Calculations on K2SnCl4I2 (No. 139) (constrained to the Rb2SnCl4I2 lattice) with DFT-PBEsol yield a median energy of the optical transitions of 7.125 eV. Calculations on SrPbGeSe4 (No. 40) (strained +2.4% in shear between [100] and [010]) with DFT-PBEsol yield a median energy of the optical transitions of 3.777 eV, an energy relative to the unstrained cell of 0.558 meV/atom and a shear stress of 0.291 GPa. With TM, we obtain for ordered Cd0.75Hg0.25S (No. 160) (+3% isotropic strain within the (11-20) plane) a median energy of the optical transitions of 4.685 eV, an energy relative to the unstrained cell of 9.964 meV/atom and a mean in-plane stress, positive in tension of 2.280 GPa. With DFT-r2SCAN, we obtain for ordered Hf2Zr0.5Ti0.5N2O3 (No. 8) a median energy of the optical transitions of 7.243 eV.